formula  symmetry  case  method  remark  result
Nb2N  P-31m  Li diffusing by the vacancy mechanism, substitutional on the Nb site, paired with a Nb vacancy, chemical potentials limited by the elemental phases or spontaneous vacancy formation, competing compounds neglected  PBEsol on r²SCAN geometries  the same calculation in r2SCAN missed its lab check; diffusion in real samples may be far faster  activation energy of diffusion with equilibrium vacancies, Nb-rich 6.00 eV; activation energy of diffusion with equilibrium vacancies, N-rich 4.39 eV
alpha-Al2O3  -  Pd(Al) defect, charge -1, spin 1, about C3 symmetry, nucleus: O with 4 Al at 1.82 to 2.01 Å, 4.22 Å from the atom with the most spin, mean of 3 alike  PBEsol on HSE06 geometries  the sign means little, as η is near 1  ¹⁷O nuclear quadrupole coupling e²Qq/h 2.03 MHz
amorphous Al2O3 on amorphous InGa3Zn2O8  -  added O atom (bonded to 1 Ga at 1.90 Å, 1 Zn at 2.04 Å and 2 In at 2.25 to 2.29 Å; 6.5 Å into the amorphous InGa3Zn2O8 from the interface) at interstitial O (charge -2; 6.5 Å into the amorphous InGa3Zn2O8 from the interface) in a stack  HSE  one small model of the interface; includes a wider rearrangement of the stack; atoms move off their sites  IAO atomic charge of oxygen in the electronic ground state -0.91 e
P-3m1 hexagonal La2O3 (11-20) film, free-standing, 8 cation layers  -  top and bottom surfaces each with 2 HF added per 41 Å², Miller indices of the 3.9 × 3.9 × 6.1 Å cell  LDA on r²SCAN+rVV10 geometries  not checked against measurements; sensitive to the arrangement of H  absolute vacuum-level difference between the two surfaces 0.01 eV
α-cristobalite SiO2(101) with 4.9 single silanols per nm²  -  band of the Hf-Cl stretch of Cl bonded to Hf (mixed with the torsion of OH bonded to Si; one mode per cell) at the reacting site after the step O-HfCl3* + O → O-HfOCl2* + Cl (earlier: HfCl4 binds at O-H and loses Cl as HCl), 1.6 nm² cell  r²SCAN+rVV10  such values missed their lab check in r2SCAN+rVV10; the product may have lower forms; less sure, as it couples to atoms that were held  harmonic vibrational frequency 364 cm⁻¹; vibrational wavenumber in the harmonic approximation with hydrogen exchanged for deuterium 366 cm⁻¹
HCOOH* → HCO* + OH* on CH3-precovered Ru(0001) (5.9 CH3/nm²)  -  1.02 nm² surface supercell  harmonic transition-state theory on RPBE//rev-vdW-DF2  any barrier to entering the layer is left out  log10(s_r) at 300 °C, with s_r the reactive sticking coefficient without blocking by the layer -10.1
nitrogen incorporated in place of oxygen in an amorphous Ga-Zn-O network (Ga-to-Zn ratio of 1 to 1)  -  site: O, original bonds: O–Ga 1.85 Å, O–Ga 1.86 Å, O–Ga 1.87 Å  HISS  a learned potential made the glass; not checked against measurements, and a related check on crystals missed; one site in one model  ΔE_rxn of O vacancy filling (½N2 reference, charge 0 → -1, E_F = E_C, negative when favored) -0.74 eV; ΔE_rxn of O vacancy filling (½N2 reference, charge +2 → -1, E_F = E_C, negative when favored) -3.44 eV
a-InGaZnO (In:Ga:Zn = 3:2:1)  -  In atom (bonded to 5 O at 2.08 to 2.18 Å), no defects, quench #6  LAK on r²SCAN geometries  such values missed their lab check, which had only other elements; a learned potential made the glass  nuclear quadrupole interaction constant C_Q(¹¹⁵In) -93 MHz
anatase cell of 16 TiO2 units with lutetium replacing 1 of the titanium atoms and 1 H in the interstices  -  most favorable arrangement found, cell and ions relaxed, space group Pm, axes referred to ideal anatase, a ≤ b  r²SCAN+rVV10  not checked against measurements; includes local shifts around the defects  mean polar displacement Δ_Ti along a 0.008 Å; mean polar displacement Δ_Ti along b 0.000 Å; mean polar off-centring of titanium along the c axis 0.004 Å; ionic polarisation using formal charges 0.4 μC/cm²
gaseous Mo(NtBu)H2  -  name: (tert-butylimido)dihydridomolybdenum  binary-encounter-Bethe (BEB) theory on G0W0 levels//ωB97X-D3(BJ)  not checked against measurements  maximum total electron-impact ionization cross section 20.3 Å²; electron impact energy at maximum σ_ion 71 eV
the aqueous cleavage of the Si-N bond of Si(OPO(OH)2)(OH)2-NHSiH3 (a cluster model of nitride in phosphoric acid) by H3PO4 with H3O⁺  -  3 further explicit waters, etchant at 1 mol/L, its parts already together, associative path  ωB97M-V/C-PCM//B3LYP-D4  this method missed its lab check; ωB97M-V's Si-N barriers are far below those from measured etch rates  Gibbs free energy barrier at 25 °C (largest rise from the reactants or any preceding minimum) 38.3 kJ/mol; log10 of the per-bond transition state theory rate in s⁻¹ at 25 °C with 1 M preformed etchant complex 6.1
gas-phase formation of HfH2I2 and BH2I from HfHI3 and BH3 via ligand exchange  -  -  ωB97X-D3(BJ)  -  R_Hf–I (reacting bond in reactant 1) 2.64 Å; Mayer bond index for the Hf-I bond that reacts in the first reactant 1.23; Hirshfeld charge q_Hf in reactant 1 0.46 e; length of the reacting B–H bond in the second reactant 1.20 Å; B–H Mayer bond order in the second reactant (reacting bond) 0.98; q(B) (Hirshfeld, second reactant) 0.18 e